Calculated properties

In5As3Sb2 (space group I-4m2) | r2SCAN | enthalpy of formation: -0.31 eV per atom
BeCdSi2As4 (space group I-4) | r2SCAN | m_e*: 0.26 m_0
Tl3In2Cl2Br3 (space group Cm), -1.2% biaxial strain in the (001) plane | HSE06 | theoretical minimum direct energy gap: 2.508 eV | strain energy per atom: 0.788 meV per atom | average of the two in-plane principal stresses (tension taken as positive): -0.290 GPa
Co4HfNbSi4 (space group Cmmm) | HSE06 | enthalpy of formation: -0.51 eV per atom